## ordered Sn<sub>0.25</sub>Si<sub>0.75</sub>O<sub>2</sub> (space group P2/m)
SevenNet-0 (machine-learned potential) results
volume: 9.1 Å³/atom

## ZnInGaTe4 (space group I-4)
WC results
volume: 30.8 Å³/atom

## ordered In<sub>0.5</sub>Ga<sub>0.5</sub>Se<sub>0.5</sub>Te<sub>0.5</sub> (space group P-6m2), Sn<sub>Ga</sub>, biaxially strained by -0.5% in the ordered crystal's own (0001) plane, 1 out of 8
PBEsol+D3 results
remark: doubtful: the moment doesn't fit the electron count, so bands are partly filled on this k-mesh
calculated gap between filled and empty levels: 0.000 eV

## WMo2 (space group Fmmm), (010) surface, 8.9 Å film
DFT-PBEsol results
work function: 4.81 eV

## rutile vanadium(IV) oxide
DFT-r2SCAN results
remark: doubtful: it includes the strain energy of another functional's geometry
formation energy: -2.62 eV/atom
measured: formation enthalpy -713 kJ/mol (tetragonal)

## BaNi2As2 (space group C2/m), (001) surface, 3.9 Å film
DFT-PBEsol results
work function: 4.43 eV

## antifluorite dimagnesium plumbide, (110)-oriented surface, 4.9-Å-thick slab
DFT-PBE results
surface energy: 0.45 J/m2

## ordered Cd<sub>0.8</sub>Zn<sub>0.2</sub>Te (space group R3m), (11-20)-oriented surface, 9.1-Å-thick slab
DFT-PBEsol results
ionization potential: 5.28 eV